{"compound": "Sc4TiAl3", "space_group": "P4/mmm", "method": "PBEsol+DMFT", "maximum long-time d-shell magnetic moment in the paramagnetic phase [μB]": 1.978, "largest instantaneous d-shell magnetic moment [μB]": 2.351}
{"compound": "GaSb(100) surface", "space_group": "No. 119", "system": "5.5 Å thick film", "method": "HSEsol", "remark": "doubtful", "N(E) within ~0.2 eV of EF [states/eV per atom]": 0.282}
{"compound": "CeCoSi2", "space_group": "No. 63", "system": "Ge atom occupying a Si lattice site (3-fold site), 1/16 substitution", "method": "PBEsol", "remark": "doubtful: two programs disagree under PBEsol", "N(E) within ~0.4 eV of EF [states/eV per atom]": 1.403}
{"compound": "Ba3CaGe2O8", "space_group": "No. 164", "system": "H atom occupying an O lattice site (2-fold site), 1/16 substitution", "method": "HSE06", "energy of substitution [eV]": 5.7}
{"compound": "PdNiGe(10-10) surface", "space_group": "No. 189", "system": "5.4 Å thick film", "method": "HSE12s", "work function Φ [eV]": 4.6}
{"compound": "PbO2", "system": "(110) surface slab, about 9 Å thick, with sulfur in place of the outermost oxygen", "method": "HSE06", "computed band gap Eg [eV]": 1.6}
{"compound": "Sc3GaO", "space_group": "P63/mmc", "method": "PBEsol", "lowest zone-centre optic mode frequency (negative when imaginary) [cm-1]": 79.74}
{"compound": "SiC2N4", "space_group": "Pn-3m", "method": "PBEsol", "remark": "doubtful: two programs disagree under PBEsol", "enthalpy of formation [eV per atom]": -0.3}
{"compound": "Zr6NO", "space_group": "P-31c", "system": "P substituting for O, 1 in 4", "method": "HSE06", "N(E) within ~0.4 eV of EF [states/eV per atom]": 0.441}
{"compound": "Cu3AuAg6", "space_group": "No. 5", "method": "EAM (force field)", "mean atomic volume [A^3/atom]": 16}
{"compound": "Sr6N2BiSb", "space_group": "Fm-3m", "method": "r2SCAN", "computed band gap Eg [eV]": 0.6}
{"compound": "CoGa2", "space_group": "P4/mmm", "method": "PET-OMat-S (machine-learned potential)", "GH [GPa]": 61.38, "E_VRH [GPa]": 156.0, "maximum zone-centre phonon frequency ω_max of the modelled cell [cm-1]": 312.1, "Poisson's ratio (Hill)": 0.271, "longitudinal wave velocity of the polycrystalline aggregate [km/s]": 5.202, "transverse elastic wave velocity in the polycrystal [km/s]": 2.917}
{"compound": "CdSn5Te5S", "space_group": "No. 8", "method": "r2SCAN", "density ρ [g/cc]": 6.056, "mean nearest-neighbour (NN) spacing [angstrom]": 2.889, "cell length a [angstrom]": 7.660, "b [angstrom]": 13.11, "c lattice constant [angstrom]": 8.014, "β (conventional cell) [deg]": 110.4}
{"compound": "PdGeS3", "space_group": "No. 12", "system": "Bi atom occupying a Ge lattice site, 1/6 substitution", "method": "LDA", "remark": "doubtful: it includes the strain energy of another functional's geometry", "energy of substitution [eV]": 1.6}
{"compound": "RbCaCl3(100) surface", "space_group": "No. 140", "system": "14.7 Å thick film", "method": "HSE06", "electron affinity (EA) [eV]": 1.8}
{"compound": "gamma-Ti3O5", "system": "N atom occupying an O lattice site (site 1 of 3), 1/20 substitution", "method": "r2SCAN", "energy of substitution [eV]": 2.3}
{"compound": "Al2B4N5P", "space_group": "R3", "system": "sheet, 1 layer", "method": "HSE06+D3", "mean nearest-neighbour (NN) spacing [angstrom]": 1.555, "separation of the outermost nuclei along the surface normal [angstrom]": 3.500, "cell length a [angstrom]": 4.878}
{"compound": "MoFe4", "space_group": "I4/mmm", "system": "(001) surface, 14.5 Å film", "method": "PBEsol+SOC", "N(E) within ~0.2 eV of EF [states/eV per atom]": 1.060, "maximum spin magnetic moment on a single atom [μB]": 2.965, "magnitude of the largest atomic orbital magnetic moment [μB]": 0.093}
{"compound": "Mg3Rh3In", "space_group": "No. 166", "method": "WC", "N(E) within ~0.4 eV of EF [states/eV per atom]": 0.307}
{"compound": "CoAuIn3(11-20) surface", "space_group": "No. 156", "system": "9.0 Å thick film", "method": "optB88-vdW", "work function Φ [eV]": 4.4}
{"compound": "W7Mo", "space_group": "R-3m", "system": "Nb substituting for Mo, 1 in 4", "method": "AM05", "remark": "doubtful: it includes the strain energy of another functional's geometry", "energy of substitution [eV]": -0.4}
{"compound": "Ba3La4O9", "space_group": "R3", "system": "Lu substituting for La (site 4 of 4), 1 in 8", "method": "PBEsol", "computed width of the largest electronic gap close to EF [eV]": 2.902, "computed gap between the highest occupied and lowest unoccupied levels [eV]": 2.902}
{"compound": "LaYP2(10-10) surface", "space_group": "No. 166", "system": "10.6 Å thick film", "method": "r2SCAN", "E_vac − E_VBM [eV]": 3.4}
{"compound": "spinel CuCo2O4", "system": "neutral vacant Co site, 28-atom supercell", "method": "PBEsol", "N(E) within ~0.4 eV of EF [states/eV per atom]": 0.851, "electron spin polarization in an energy window around EF [%]": -9.40, "M_tot per cell [μB]": 3.011, "maximum spin magnetic moment on a single atom [μB]": 0.294}
{"compound": "Hf8CN5", "space_group": "Cm", "system": "neutral O interstitial, 28-atom cell, from the pure elements", "method": "HSE06", "remark": "doubtful: it includes the strain energy of another functional's geometry", "ΔEf [eV]": -4.9}
{"compound": "Ti5Ru3", "system": "(110) film, about 9 Å thick, with Fe for the outermost Ru", "method": "PBEsol", "work function Φ [eV]": 4.2}
{"compound": "CaSc4Ga5(110) surface", "space_group": "No. 123", "system": "9.5 Å thick film", "method": "PBEsol", "work function Φ [eV]": 3.6}
{"compound": "Ca3La5Se8", "space_group": "R-3m", "system": "neutral Se vacancy (next to 3 Ca and 3 La), 32-atom cell", "method": "OFR2", "N(E) within ~0.4 eV of EF [states/eV per atom]": 0.523}
{"compound": "YRuP", "space_group": "No. 189", "system": "Ni atom occupying a Ru lattice site, 1/9 substitution", "method": "LDA", "N(E) within ~0.4 eV of EF [states/eV per atom]": 0.406}
{"compound": "FePd2Zn(110) surface", "space_group": "No. 123", "system": "3.9 Å thick film", "method": "HSE06", "N(E) within ~0.2 eV of EF [states/eV per atom]": 0.380, "electron spin polarization in an energy window around EF [%]": -40.65, "maximum spin magnetic moment on a single atom [μB]": 3.506}
{"compound": "PtPd2Te6(11-20) surface", "space_group": "No. 148", "system": "10.5 Å thick film", "method": "PBEsol", "N(E) within ~0.2 eV of EF [states/eV per atom]": 0.385}
{"compound": "Ti8C3N4", "space_group": "No. 12", "system": "neutral vacant N site (site 2 of 3), 30-atom supercell", "method": "r2SCAN", "mean outward relaxation of the nearest neighbours around the defect [angstrom]": 0.075, "max. displacement of host atoms [angstrom]": 0.087}